DFT results

We ran r2SCAN+U shifted to the HSE06 gap on orthorhombic Ba2CeNiO5 [Cmc2_1] and found that its long-wavelength refractive index is 2.02, its clamped-ion dielectric permittivity ε(∞) is 4.08, its refractive index at a wavelength of 589 nm is 2.08, its zero-frequency electronic birefringence Δn(0) is 0.133, its refractive-index anisotropy at 589 nm is 0.153 and its Abbe number Vd is 22.